a tetragonal RhAuPb4(1 0 0) slab (space group I422) (t_film = 14.2 Å) was studied in PBE, where its density of states within about 0.2 eV of the Fermi level equals 0.553 states/eV per atom.

Within PBE, rhombohedral BAlSb2 (space group R3m) (remark: doubtful) is found to have a density of states within about 0.2 eV of the Fermi level of 0.045 states/eV per atom.